Si₄₄N₆₂H₂₆ supercell representing amorphous SiN:H with 20 at% H, reaction Si-H + HF → Si-F + H2 of one molecule with one Si-H bond, at one 1.48 Å bond picked for a low transition state, with the attacked Si bonded to H at 1.48, N at 1.69, N at 1.72 and N at 1.78 Å, and the leaving H to 1 Si, at the transition state
functional: r²SCAN+rVV10
remark: the glass is a bond-switching model; other bonds change too
QTAIM charge of the attacked Si center: 3.04 e
QTAIM charge of the leaving H atom: -0.48 e
net Bader charge on the reacting molecule's F: -0.79 e
AIM charge on the hydrogen atom being transferred: 0.42 e

carbon-doped oxide (SiCOH) with two CH3 for every three Si (amorphous Si₂₇C₁₈O₄₅H₅₄ model), reaction Si-O + HCl → Si-Cl + H-O of one molecule with one Si-O bond, at one 1.64 Å bond picked for a low product, with the attacked Si bonded to 3 O and 1 C, and the leaving O to 2 Si at an angle of 140° to the bond, before the molecule comes
functional: r²SCAN+rVV10
remark: the glass is a bond-switching model
QTAIM charge of the attacked Si center: 3.16 e
QTAIM charge of the leaving O atom: -1.65 e

hydrogenated amorphous SiC with 42 atomic percent hydrogen (simulated as Si₄₀C₄₄H₆₀), reaction Si-CH3 + HCl → Si-Cl + CH4 of one molecule with one Si-CH3 bond, at one 1.89 Å bond picked as typical, with the attacked Si bonded to 4 C, and the leaving C to 3 H and 1 Si at angles of 111°, 111° and 112° to the bond, in the product
functional: r²SCAN+rVV10
remark: the glass is a bond-switching model
QTAIM charge of the attacked Si center: 2.74 e
net Bader charge on the reacting molecule's Cl: -0.77 e

amorphous Si₃₆N₂₂C₂₈H₅₄ (SiCN:H, [H] = 39 at.%), reaction Si-N + CH3OH → Si-OCH3 + H-N of one molecule with one Si-N bond, at one 1.76 Å bond picked as typical, with the attacked Si bonded to 4 N, and the leaving N to 1 H and 2 Si at angles of 112° and 113° to the bond, at the transition state
functional: r²SCAN+rVV10
remark: the glass is a bond-switching model; the highest of 2 saddles
QTAIM charge of the attacked Si center: 3.06 e
QTAIM charge of the leaving N atom: -1.62 e
net Bader charge on the reacting molecule's O: -1.40 e
AIM charge on the hydrogen atom being transferred: 0.45 e

amorphous SiOCN with 11% H (modelled as Si40O40N18C10H14), reaction Si-C + NH3 → Si-NH2 + H-C of one molecule with one Si-C bond, at one 1.89 Å bond picked for a low transition state, with the attacked Si bonded to 2 O, 1 N and 1 C, and the leaving C to 2 H and 2 Si at angles of 101°, 111° and 118° to the bond, in the product
functional: r²SCAN+rVV10
remark: the glass is a bond-switching model
QTAIM charge of the attacked Si center: 3.18 e
QTAIM charge of the leaving C atom: -0.74 e
net Bader charge on the reacting molecule's N: -1.62 e
AIM charge on the hydrogen atom being transferred: 0.05 e

amorphous Si₄₆N₃₂C₂₆H₂₈ (SiCN:H, [H] = 21 at.%), reaction Si-H + NH3 → Si-NH2 + H2 of one molecule with one Si-H bond, at one 1.48 Å bond picked as typical, with the attacked Si bonded to 1 H, 1 N and 2 C, and the leaving H to 1 Si, with the molecule beside it, before it reacts
functional: r²SCAN+rVV10
remark: the glass is a bond-switching model
QTAIM charge of the attacked Si center: 2.78 e
QTAIM charge of the leaving H atom: -0.67 e
net Bader charge on the reacting molecule's N: -1.21 e
AIM charge on the hydrogen atom being transferred: 0.40 e

amorphous phase of SiO₂, reaction Si-O + NH3 → Si-NH2 + H-O of one molecule with one Si-O bond, in the activated complex for reaction at Si in 4-fold O coordination, cleaving a typical 1.63 Å bond to O that links 2 Si at an angle of 125°
functional: r²SCAN+rVV10
remark: a learned potential made the glass
QTAIM charge of the attacked Si center: 3.22 e
QTAIM charge of the leaving O atom: -1.50 e
net Bader charge on the reacting molecule's N: -1.56 e
AIM charge on the hydrogen atom being transferred: 0.68 e

BPSG with an atomic ratio B:P:Si = 3:2:14 (modeled as Si₂₈B₆P₄O₇₅), reaction Si-O + H2O → Si-OH + H-O of one molecule with one Si-O bond, host alone without the guest molecule, one representative 1.64 Å bond in a 128° Si–O–Si linkage, with 4 O ligands on the Si to be attacked and 2 Si on the leaving O
functional: r²SCAN+rVV10
remark: the glass is a bond-switching model
QTAIM charge of the attacked Si center: 3.28 e
QTAIM charge of the leaving O atom: -1.63 e

FSG dielectric (SiOF) with [F] = 7 at.% (Si₃₆F₈O₆₈), reaction Si-O + NH3 → Si-NH2 + H-O of one molecule with one Si-O bond, precursor state, intact molecule beside a representative 1.62 Å bond in a 150° Si–O–Si bridge, target Si bound to 4 O, departing O to 2 Si
functional: r²SCAN+rVV10
remark: the glass is a bond-switching model
QTAIM charge of the attacked Si center: 3.28 e
QTAIM charge of the leaving O atom: -1.64 e
net Bader charge on the reacting molecule's N: -1.19 e
AIM charge on the hydrogen atom being transferred: 0.39 e

amorphous phase of Si₂N₂O, reaction Si-N + HBr → Si-Br + H-N of one molecule with one Si-N bond, at one 1.76 Å bond picked as typical, with the attacked Si bonded to 1 O and 3 N, and the leaving N to 3 Si at angles of 134° and 139° to the bond, before the molecule comes
functional: r²SCAN+rVV10
remark: a learned potential made the glass
QTAIM charge of the attacked Si center: 3.11 e
QTAIM charge of the leaving N atom: -2.26 e

amorphous silicon nitride with excess silicon and 13 at.% incorporated H (SiN:H, simulated as Si₅₂N₅₆H₁₆), reaction Si-N + H2O → Si-OH + H-N of one molecule with one Si-N bond, at one 1.81 Å bond picked for a low product, with the attacked Si bonded to 1 H, 2 N and 1 Si, and the leaving N to 3 Si at angles of 107° and 133° to the bond, at the transition state
functional: r²SCAN+rVV10
remark: the glass is a bond-switching model
QTAIM charge of the attacked Si center: 2.26 e
QTAIM charge of the leaving N atom: -2.18 e
net Bader charge on the reacting molecule's O: -1.37 e
AIM charge on the hydrogen atom being transferred: 0.59 e

Si₂₂C₂₂O₃₃H₆₆ model of organosilicate glass (SiCOH) with a methyl-to-silicon ratio of 1, reaction Si-O + H2 → Si-H + H-O of one molecule with one Si-O bond, at the saddle point for cleaving one typical 1.64 Å bond of a 149° Si–O–Si bridge, attacked Si center with 2 O and 2 C ligands, leaving O linked to 2 Si
functional: r²SCAN+rVV10
remark: the glass is a bond-switching model
QTAIM charge of the attacked Si center: 2.96 e
QTAIM charge of the leaving O atom: -1.51 e
QTAIM charge of the molecule's attacking H atom: -0.49 e
AIM charge on the hydrogen atom being transferred: 0.41 e

organosilicate glass (SiCOH) with CH2 as a quarter of its bridges (modelled as Si32C16O48H32), reaction Si-O + H2 → Si-H + H-O of one molecule with one Si-O bond, at one 1.63 Å bond picked for a low transition state, with the attacked Si bonded to 3 O and 1 C, and the leaving O to 2 Si at an angle of 138° to the bond, at the transition state
functional: r²SCAN+rVV10
remark: the glass is a bond-switching model
QTAIM charge of the attacked Si center: 3.07 e
QTAIM charge of the leaving O atom: -1.53 e
QTAIM charge of the molecule's attacking H atom: -0.60 e
AIM charge on the hydrogen atom being transferred: 0.55 e

a-Si:H supercell of composition H₁₂Si₁₀₈ (hydrogen atomic fraction 10%), reaction Si-H + HF → Si-F + H2 of one molecule with one Si-H bond, at one 1.49 Å bond picked for a low transition state, with the attacked Si bonded to H at 1.49, H at 1.49, Si at 2.30 and Si at 2.30 Å, and the leaving H to Si at 1.49 Å, the 2nd of 2 such, in the product
functional: r²SCAN+rVV10
remark: a learned potential made the glass
QTAIM charge of the attacked Si center: 1.22 e
net Bader charge on the reacting molecule's F: -0.90 e

a-SiO₂ with OH:Si = 1:6 (Si₃₆O₇₅H₆ cell), reaction Si-O + NH3 → Si-NH2 + H-O of one molecule with one Si-O bond, final state, one representative site with initial d(Si–O) = 1.61 Å and ∠Si–O–Si = 134°, attacked Si neighbors 4 O, leaving O neighbors 2 Si
functional: r²SCAN+rVV10
remark: the glass is a bond-switching model
QTAIM charge of the attacked Si center: 3.23 e
QTAIM charge of the leaving O atom: -1.48 e
net Bader charge on the reacting molecule's N: -1.71 e
AIM charge on the hydrogen atom being transferred: 0.67 e

methyl-terminated OSG (SiCOH) with Me/Si ≈ 0.33 (Si₃₀C₁₀O₅₅H₃₀ cell), reaction Si-O + H2O → Si-OH + H-O of one molecule with one Si-O bond, host alone without the guest molecule, one representative 1.62 Å bond in a 132° Si–O–Si linkage, with 4 O ligands on the Si to be attacked and 2 Si on the leaving O
functional: r²SCAN+rVV10
remark: the glass is a bond-switching model
QTAIM charge of the attacked Si center: 3.27 e
QTAIM charge of the leaving O atom: -1.63 e

H-free amorphous silicon oxycarbide with 9 at.% C (Si₄₂C₁₀O₆₄ model), reaction Si-O + HCl → Si-Cl + H-O of one molecule with one Si-O bond, final state, one representative site with initial d(Si–O) = 1.63 Å and ∠Si–O–Si = 134°, attacked Si neighbors 4 O, leaving O neighbors 2 Si
functional: r²SCAN+rVV10
remark: the glass is a bond-switching model; the attacked bond doesn't fully break
QTAIM charge of the attacked Si center: 3.19 e
QTAIM charge of the leaving O atom: -1.52 e
net Bader charge on the reacting molecule's Cl: -0.75 e
AIM charge on the hydrogen atom being transferred: 0.68 e

amorphous phase of Si₄O₅N₂, reaction Si-O + H2O → Si-OH + H-O of one molecule with one Si-O bond, product of attack on Si bonded to 3 O and 1 N at one representative 1.61 Å bond, displacing O bonded to 2 Si at 149° to that bond
functional: r²SCAN+rVV10
remark: a learned potential made the glass; other bonds change too
QTAIM charge of the attacked Si center: 3.23 e
QTAIM charge of the leaving O atom: -1.42 e
net Bader charge on the reacting molecule's O: -1.52 e
AIM charge on the hydrogen atom being transferred: 0.62 e

amorphous Si₂₈B₂₄N₅₄C₈H₁₀ cell representing SiBCN with 8 at.% H, reaction Si-C + H2O → Si-OH + H-C of one molecule with one Si-C bond, pre-reactive complex, one typical scissile bond (1.81 Å), attack at Si bearing 2 N and 2 C, leaving-group C attached to 2 B and 2 Si at 81°, 104° and 132° to the scissile bond
functional: r²SCAN+rVV10
remark: the glass is a bond-switching model
QTAIM charge of the attacked Si center: 2.93 e
QTAIM charge of the leaving C atom: -2.72 e
net Bader charge on the reacting molecule's O: -1.26 e
AIM charge on the hydrogen atom being transferred: 0.63 e